DFT results

[HSE06] hexagonal germanium oxide, potassium on the germanium site (remark: this charge state isn't settled): shortest K–O bond length, q = -3 = 2.52 Å, K off-site displacement, q = -3 = 0.30 Å
[r2SCAN] YAG (yttrium aluminum garnet), potassium at an interstitial site: shortest K–O bond length, q = +1 = 2.17 Å
[r2SCAN] ordered Hf0.5Zr0.5O2 (P2_1), potassium on the hafnium site, alloy with an ordered atomic arrangement: shortest K–O bond length, q = -2 = 2.29 Å, K off-site displacement, q = -2 = 0.16 Å